## reaction Cu(hfac)(cod)(g) + 3/2 [AlI3]2(g) + 7/2 H2(g) → CuAl2(s) + Al(hfac)I2(g) + cod(g) + 7 HI(g), cod: 1,5-cyclooctadiene, hfac: hexafluoroacetylacetonate
r²SCAN+rVV10//rev-vdW-DF2 results
remark: this method missed its lab check, putting depositions too far uphill
reaction energy without zero-point or thermal corrections: 5.90 eV
reaction free energy at 200 °C with each gas at 1 bar: 3.45 eV
reaction free energy at 300 °C with each gas at 1 bar: 3.00 eV
reaction free energy at 400 °C with each gas at 1 bar: 2.55 eV

## Ga-Zn-O in the amorphous phase (Ga:Zn at. ratio 5:1), O atom (bonded to 3 Ga; 2.67 Å from the defect) (the lower in coupling of 2 such) at an O vacancy holding two H (charge +2; as one H on metal and a hydroxyl; the missing O was bonded to 3 Ga; nearest metals Ga at 1.8 Å, Ga at 1.8 Å, Ga at 2.5 Å, Ga at 3.3 Å and Ga at 3.4 Å)
HSE06 on r²SCAN geometries results
remark: such values missed their lab check; a learned potential made the glass; the sign means little, as η is near 1
¹⁷O QCC (C_Q): -3.61 MHz

## amorphous SiO2 with 4.1 OH per nm², C atom (in C2H8NSi; bonded to 3 H and C) of the adsorbed product of the step O-SiH2(NEt2)* → O-SiH2(NHEt)* + CH2=CH2 (earlier: SiH2(NEt2)2 binds at O-H and loses NEt2 as HNEt2), coverage 0.69 per nm²
HSE06 ΔSCF on r²SCAN+rVV10 geometries results
remark: not checked against measurements; one small patch, and a learned potential made the glass; the surface is metastable, as it has a lower form; the product may have lower forms
C 1s core-level shift (CLS) relative to C bonded to 3 H and C in gas-phase SiH2(NEt2)2: -0.06 eV

## dissociation of adsorbed SiClI₂ into adsorbed SiI₂ and adsorbed Cl on the Si-terminated (021) surface of C49-TiSi₂ (indexed with a < c < b)
harmonic transition-state theory on r²SCAN+rVV10//rev-vdW-DF2 results
remark: the same calculation in rev-vdW-DF2 missed its lab check on barriers; an adsorbate has partly split; the surface itself rearranges
log10 of the backward rate constant in site⁻¹ s⁻¹ at 300 °C and unit coverages: 2.3